Crystal, Symmetry, System, Functional, Result
trigonal Al2In3N6Sc, "P3m1, #156", "neutral vacant indium site (site 2 of 3), calculated in a cell of 36 atoms", PBEsol, net magnetic moment of the simulation cell (spin only) 2.991 Bohr magnetons; largest on-site spin moment 0.499 Bohr magnetons
trigonal Pb3S2Se(11-20) surface, "P-3m1, #164", 8.4 Å thick film, rev-vdW-DF2, calculated minimum vertical band gap 1.240 eV